Q: What does PBEsol give for Ti substituting for Al in Pt3Al (I4/mcm) (1 in 8)?
A: The density of states N(E) averaged over approximately E_F ± 0.4 eV is 0.542 states/eV per atom.

Task: estimate the HSE06 result for La₃Ga₄ (Immm).
Answer: average volume per atom 26.5 Å³ per atom

Task: estimate the HSE06 result for Hf₄CuGaC₂ (P6̄m2).
Answer: density of states N(E) averaged over approximately E_F ± 0.4 eV 0.397 states/eV per atom

Q: What does PBEsol give for the neutral Ag_Al defect in Sc₄Ag₂ZnAl (R3̄m) (32-atom simulation cell, with respect to the elemental phases)?
A: The E_form is 0.22 eV.

Q: What does r²SCAN give for LaY₃Te₄ (Cmmm)?
A: The unit-cell edge length a is 8.862 Å, the lattice constant b is 12.50 Å and the c-axis lattice parameter is 4.408 Å.

Q: What does LDA give for Ag₂V₃S₆Se(101̄0) surface (P6̄2m) (film 14.1 angstroms in thickness)?
A: The work function Φ is 4.99 eV.

Task: estimate the PBEsol result for MnPd₄Al₅ (P4/mmm).
Answer: polycrystalline transverse sound velocity 2.917 km s⁻¹ and Debye temperature from elastic constants 407.4 K

Q: What does LDA give for the (110) surface of ScHfRhZn (P4mm) (9.1 Å film)?
A: The work function Φ is 3.66 eV.

Task: estimate the HSE06 result for Ti₃Sn(100) surface (I4/mmm) (film 6.0 angstroms in thickness).
Answer: work function Φ 4.13 eV

Task: estimate the HSE06 result for the neutral Va_Pt defect (8-fold site) in Ca₂Pt₃AlGe₄ (P4̄m2) (supercell size: 30 atoms).
Answer: density of states N(E) averaged over approximately E_F ± 0.4 eV 0.323 states/eV per atom

Task: estimate the SOGGA result for ordered Sn₀.₂₅Si₀.₂₅Ge₀.₅(101̄0) surface (P3̄m1) (14.3-Å-thick slab passivated with hydrogen).
Answer: IP 4.16 eV

Task: estimate the HSE06 result for V₂TiO₅(001) surface (Cmcm) (film 9.7 angstroms in thickness) (remark: doubtful: the result may have an error that comes from the set-up or the analysis).
Answer: max. atomic spin moment m_s 1.629 μB

Q: What does r2SCAN+rVV10 give for Sc2GeSb2Te7 (P-3m1)?
A: The unit-cell edge length a is 4.203 Å and the c-axis lattice parameter is 24.17 Å.

Q: What does r2SCAN+D3(BJ) give for Te substituting for Se in W3VS7Se (P3m1) (1 in 4)?
A: The unit-cell edge length a is 3.191 Å, the c-axis lattice parameter is 24.83 Å, the average bond length at the dopant site (3 nearest neighbors) is 2.698 Å and the per-atom volume change ΔV/V_0 is 0.803 %.

Task: estimate the r2SCAN+SOC result for the neutral P_Se defect (site 1 of 2) in Sc₄PSe₂S (P2/m) (supercell size: 32 atoms).
Answer: density of states N(E) averaged over approximately E_F ± 0.4 eV 0.443 states/eV per atom

Q: What does r²SCAN give for a neutral Mg-on-Zn antisite (site 5 of 6) in MgZn6O7 (R3m) (42-atom cell)?
A: The mean radial displacement of the defect's first coordination shell (positive outward) is -0.010 Å and the maximum host-atom displacement Δr_max is 0.010 Å.